DyHg₃(0001) slab (P6₃/mmc) by r²SCAN → surface energy 0.74 J/m2
GaSn2Bi (I-42d), (100) surface by r2SCAN+rVV10 → surface energy 0.65 J/m2
CuPdTi₄(010) slab (Cmmm) by r²SCAN → surface energy 1.87 J/m2
Al₃Ca₃O₁₄SbSi₂(202̄1) slab (P321) by r²SCAN (remark: may be polar) → surface energy 1.53 J/m2
B₂Mn₂Sc(001) slab (I4/mmm) by r²SCAN → surface energy 3.08 J/m2
CePd₂Si₂(112) slab (I4/mmm) by r²SCAN → surface energy 1.34 J/m2
Y3GeN2 (P63/mmc), (10-11) surface by r²SCAN → surface energy 1.34 J/m2
Ba₃Ge₂S₇(001) slab (P2₁/c) by r2SCAN+rVV10 → surface energy 0.62 J/m2
Mo₇SbW₂₄(210) slab (Fm3̄m) by r²SCAN → surface energy 3.58 J/m2
Co₃Mn₅(221) slab (Cmmm) by r²SCAN → surface energy 2.29 J/m2
La₅O₁₂Ta₂(112̄) slab (C2/m) by r²SCAN → surface energy 0.73 J/m2
AlHfTi(101̄0) slab (P3̄m1) by r²SCAN → surface energy 2.11 J/m2
Bi₄Rb₂Se₇(101̄) slab (P2₁/m) by r²SCAN → surface energy 0.27 J/m2
Hf₂InN(101̄2) slab (P6₃/mmc) by r²SCAN → surface energy 1.72 J/m2
Ca₃CuPd(101̄1) slab (R3) by r²SCAN → surface energy 0.66 J/m2
C₂H₄O₂SeS(111) slab (Pc) by r2SCAN+rVV10 → surface energy 0.18 J/m2
Ca₃La₄O₉(221̄) slab (Cc) by r²SCAN (remark: may be polar) → surface energy 1.10 J/m2
CuO₃Ta(101̄0) slab (R3̄c) by r²SCAN → surface energy 0.69 J/m2
Ba3In2O5ClF (I4mm), (101) surface by r²SCAN → surface energy 0.81 J/m2
CdN₂W(0001) slab (P6₃mc) by r2SCAN+rVV10 → surface energy 1.17 J/m2
Mg₂P₂Zn(101̄2) slab (P3m1) by r2SCAN+rVV10 → surface energy 0.88 J/m2
Co₃Fe₃Si₂(0001) slab (R3m) by r²SCAN → surface energy 2.79 J/m2
CHf₃Si(001) slab (Cmcm) by r²SCAN → surface energy 2.38 J/m2
Be₃Ru(112) slab (I4/mmm) by r²SCAN → surface energy 2.32 J/m2